| compound | system | method | remark | distance from the attacked Ge to the leaving Ge [Å] | distance from the attacked Ge to the molecule's attacking H [Å] | distance from the molecule's attacking H to the transferred H [Å] | distance from the leaving Ge to the transferred H [Å] |
|---|---|---|---|---|---|---|---|
| GeSe (amorphous) | reaction Ge-Ge + H2 → Ge-H + H-Ge of one molecule with one Ge-Ge bond, at one 2.5 Å bond picked for a low product, with the attacked Ge bonded to 3 Se and 1 Ge, and the leaving Ge to 4 Ge at angles of 82°, 107° and 112° to the bond, with the molecule beside it, before it reacts | r2SCAN+rVV10 | a learned potential made the glass | 2.49 | 2.85 | 0.75 | 2.86 |